Computed values

| Crystal | Case | Method | Remark | ω_soft (E ∥ a) [cm-1] | Polar soft-mode frequency ωSM along b [cm-1] | c-axis soft-mode frequency [cm-1] | a-axis soft-mode contribution normalized to the a-axis ionic dielectric constant | Soft-mode fraction of the ionic dielectric tensor component ε_ion,bb | Ratio of the soft-mode dielectric strength to the ionic permittivity along c |
|---|---|---|---|---|---|---|---|---|---|
| (Al + F)-doped rutile TiO2 (8-f.u. cell, 1 Ti replaced with Al, 1 O replaced with F) | lowest arrangement found, (101) film clamped to the lattice of RuO2, space group P1, the ideal rutile cell's axes | PBEsol | the same calculation in r2SCAN+rVV10 missed its lab check; for one orientation of the dopants; r2SCAN+rVV10 missed a lab check of how strain shifts anatase's soft mode; undoped rutile TiO2 comes out much too soft | 96 | 109 | 109 | 0.15 | 0.16 | 0.29 |
| Sc-doped anatase TiO2 with 4 Sc substituting for Ti and 2 oxygen vacancies per 8 formula units | lowest arrangement found, stress-free, space group C2/m, the ideal anatase cell's axes a ≤ b | PBEsol | the same calculation in r2SCAN+rVV10 missed its lab check; the anatase cell is partly reconstructed | 154 | 317 | 317 | 0.13 | 0.41 | 0.29 |